DFT results

## RbUO3Cl (P21/m), +1% uniaxial strain along [100]
r2SCAN results
longest Rb bond length in the first coordination shell: 3.666 Å
average transverse strain: -0.268 %